First-principles data

Q: What does PET-MAD-S 1.6 (machine-learned potential) give for Hg$_{\mathrm{In}}$ in chalcopyrite InAgSe$_{2}$ (#122) (1/10 substitution)?
A: The energy of substitution is 1.6 eV.